{"compound": "palladous sulfate (PdSO4)", "space_group": "No. 15", "system": "phosphorus replacing oxygen (site 2 of 2), 1-in-32 replacement", "method": "MACE-MPA-0 (machine-learned potential)", "substitution energy [eV]": 3.16}
{"compound": "Hg4S2SeTe", "space_group": "No. 25", "system": "arsenic replacing selenium, 1-in-4 replacement", "method": "vdW-DF-cx", "remark": "doubtful: it includes the strain energy of another functional's geometry", "substitution energy [eV]": 1.02}
{"compound": "PbCdSn2Te4", "space_group": "P2/m", "system": "Ga substituting for Pb, 1 in 4", "method": "r2SCAN", "substitution energy [eV]": 0.77}
{"compound": "1T-zirconium(IV) telluride", "system": "antimony replacing zirconium, 1-in-9 replacement", "method": "HSE06+D3(BJ)", "remark": "doubtful: it includes the strain energy of another functional's geometry", "substitution energy [eV]": 3.41}
{"compound": "KHS", "space_group": "Pmc21", "system": "Se substituting for S (site 2 of 2), 1 in 8", "method": "LDA", "remark": "doubtful: it includes the strain energy of another functional's geometry", "substitution energy [eV]": 0.48}
{"compound": "Au2Nb3", "space_group": "No. 139", "system": "bismuth replacing niobium (next to 5 Au and 9 Nb), 1-in-15 replacement", "method": "HSE06", "substitution energy [eV]": 1.46}
{"compound": "Cd4MgS2Se3", "space_group": "No. 8", "system": "zinc replacing cadmium (site 2 of 4), 1-in-12 replacement", "method": "PBEsol", "substitution energy [eV]": -0.12}
{"compound": "AlGaSc2N4", "space_group": "No. 6", "system": "zinc replacing gallium, 1-in-4 replacement", "method": "r2SCAN+rVV10", "remark": "doubtful: it includes the strain energy of another functional's geometry", "substitution energy [eV]": 2.63}
{"compound": "Y2Ni4ZnGe3", "space_group": "C222", "system": "Al substituting for Ni (site 2 of 3), 1 in 12", "method": "HSE06", "substitution energy [eV]": -0.10}
{"compound": "SnAu3Sc4", "space_group": "No. 166", "system": "aluminum replacing tin, 1-in-4 replacement", "method": "r2SCAN", "substitution energy [eV]": 0.19}
{"compound": "Sc5S6", "space_group": "No. 12", "system": "yttrium replacing scandium (site 3 of 3), 1-in-15 replacement", "method": "HSE06", "substitution energy [eV]": -0.19}
{"compound": "L12 Ru3Nb", "system": "lead replacing ruthenium, 1-in-24 replacement", "method": "PBEsol", "remark": "doubtful", "substitution energy [eV]": 0.76}
{"compound": "HgCd2Se2Te", "space_group": "No. 44", "system": "arsenic replacing tellurium, 1-in-5 replacement", "method": "r2SCAN", "substitution energy [eV]": 1.36}
{"compound": "In7GaAs7Sb", "space_group": "Cm", "system": "Cd substituting for In (site 1 of 5), 1 in 14", "method": "AM05", "remark": "doubtful: it includes the strain energy of another functional's geometry", "substitution energy [eV]": 0.76}
{"compound": "Ir3RuCa2Si4", "space_group": "No. 115", "system": "nickel replacing ruthenium, 1-in-4 replacement", "method": "r2SCAN", "substitution energy [eV]": 0.43}
{"compound": "ordered Cd0.125Zn0.875S", "space_group": "No. 6", "system": "mercury replacing zinc (site 4 of 7), 1-in-14 replacement", "method": "PBEsol", "substitution energy [eV]": 1.40}
{"compound": "InZr3N2", "space_group": "No. 194", "system": "carbon replacing nitrogen, 1-in-12 replacement", "method": "LDA", "remark": "doubtful: it includes the strain energy of another functional's geometry", "substitution energy [eV]": 2.28}
{"compound": "Sn7Ge2Si7", "space_group": "P2", "system": "Ga substituting for Sn (site 4 of 5), 1 in 14", "method": "HSE06", "substitution energy [eV]": 0.20}
{"compound": "PdAuO2", "space_group": "P63/mmc", "system": "Cu substituting for Au, 1 in 8", "method": "PBEsol", "substitution energy [eV]": -0.45}
{"compound": "Zn6Ru", "space_group": "No. 225", "system": "copper replacing zinc, 1-in-24 replacement", "method": "PBEsol", "substitution energy [eV]": 0.00}
{"compound": "Zn5Rh2La", "space_group": "No. 71", "system": "silver replacing zinc (9-fold site), 1-in-20 replacement", "method": "r2SCAN+SOC", "remark": "doubtful: it includes the strain energy of another functional's geometry", "substitution energy [eV]": 0.56}
{"compound": "LaB3O6", "space_group": "C2/c", "system": "Al substituting for B (3-fold site), 1 in 12", "method": "r2SCAN+D4", "substitution energy [eV]": -0.95}
{"compound": "Rh2Sc3Mg3", "space_group": "No. 189", "system": "lutetium replacing scandium, 1-in-9 replacement", "method": "r2SCAN", "substitution energy [eV]": 0.12}
{"compound": "Nb3Te", "space_group": "No. 223", "system": "scandium replacing niobium, 1-in-24 replacement", "method": "r2SCAN-L", "remark": "doubtful: it includes the strain energy of another functional's geometry", "substitution energy [eV]": -0.20}
{"compound": "AgY5", "space_group": "No. 123", "system": "scandium replacing yttrium (site 1 of 3), 1-in-20 replacement", "method": "r2SCAN", "substitution energy [eV]": 0.12}
{"compound": "Mg3BN3", "space_group": "P63/mmc", "system": "As substituting for Mg (4-fold site), 1 in 18", "method": "vdW-DF2", "remark": "doubtful: it includes the strain energy of another functional's geometry", "substitution energy [eV]": 5.34}
{"compound": "BaGe7P12", "space_group": "No. 148", "system": "tin replacing germanium (6-fold site), 1-in-14 replacement", "method": "HSE06", "substitution energy [eV]": -0.29}
{"compound": "wurtzite-derived zinc silicon nitride", "system": "indium replacing silicon, 1-in-8 replacement", "method": "LDA", "remark": "doubtful: it includes the strain energy of another functional's geometry", "substitution energy [eV]": 6.09}
{"compound": "rock-salt ScSe", "space_group": "Fm-3m", "system": "Mo substituting for Sc, 1 in 16", "method": "PET-OMAD-S (machine-learned potential)", "substitution energy [eV]": 4.03}
{"compound": "cubic tricopper nitride", "system": "gallium replacing copper, 1-in-24 replacement", "method": "r2SCAN", "substitution energy [eV]": 0.50}
{"compound": "Pt3Rb2S4", "space_group": "No. 69", "system": "bismuth replacing sulfur, 1-in-16 replacement", "method": "vdW-DF2", "remark": "doubtful: it includes the strain energy of another functional's geometry", "substitution energy [eV]": 2.12}
{"compound": "V7Ir", "space_group": "I4/mmm", "system": "Mn substituting for V (site 2 of 3), 1 in 28", "method": "PBEsol", "substitution energy [eV]": -0.42}